Computed values

* InGa2Al2As5 in I-4m2: PBEsol m_e* 0.05 m_0
* BaCo2AsPO8 in R3, rhombohedral, ε_biax = -2% in the (0001) plane: PBE maximum spin magnetic moment on a single atom 2.579 Bohr magnetons, ΔE vs. the undeformed cell 5.648 meV/atom, average in-plane normal stress (+ tensile, − compressive) -3.425 GPa
* Sc4InN5 in I4/m, tetragonal, ε_biax = +2% in the (001) plane: r2SCAN relative change in the (001) interplanar spacing -1.252 %
* RbFeNb2O7 in Pmc21, orthorhombic: PBE+U maximum spin magnetic moment on a single atom 4.250 Bohr magnetons
* TaNbW2Se8 in Pmm2, orthorhombic: SCAN (remark: doubtful: it includes the strain energy of another functional's geometry) formation energy -0.68 eV atom⁻¹
* SnSiO4 in I-4, tetragonal: SCAN (remark: doubtful: it includes the strain energy of another functional's geometry) formation energy -2.22 eV atom⁻¹
* CdZn3S2Se2 in P3m1, trigonal: PBE (remark: without LO-TO splitting) maximum zone-center phonon frequency (no LO-TO splitting) 305 1/cm
* TaVO5 in I4mm, tetragonal: r2SCAN formation energy -2.56 eV atom⁻¹
* Ir2Pt2GeSi in P3m1: PET-OMat-S (machine-learned potential) elastic stiffness constant C44 83.81 GPa
* WZrSeTe3 in P3m1, trigonal, under uniaxial strain of -2.25% in the [1-100] direction, other dimensions fixed: rev-vdW-DF2 electronic density of states near the Fermi level (within about 0.2 eV) 0.395 states/eV per atom
* RhPd in R-3m, rhombohedral, ε_biax = +0.75% in the (0001) plane: PBEsol electronic density of states near the Fermi level (within about 0.2 eV) 1.706 states/eV per atom, average electron speed at the Fermi level 3.312 10⁵ m/s, ΔE vs. the undeformed cell 2.053 meV/atom, average in-plane normal stress (+ tensile, − compressive) 3.366 GPa
* Sc2BiAlO6 in Cm, monoclinic: PBE (remark: doubtful: it includes the strain energy of another functional's geometry) formation energy -2.69 eV atom⁻¹
* NaCuI2 in P4/mmm, tetragonal: PBE minimum optical phonon frequency ω_min at the Γ point (imaginary modes negative) -77.72 1/cm
* Pd2Ni2GeSi3 in Pm, monoclinic: PBEsol unit-cell parameter a 5.404 Å, cell length b 3.427 Å, lattice constant c 5.885 Å, ρ 7.421 g/cm^3, mean nearest-neighbour distance 2.351 Å, conventional unit-cell parameter β 90.02 deg
* In2TeS in Ama2, orthorhombic, at 2 gigapascals: CHGNet 0.3.0 (machine-learned potential) volume per atom 27.4 A^3/atom
* CsPbI2Br perovskite in P4/mmm: GW (G0W0@PBE) calculated energy band gap 2.04 eV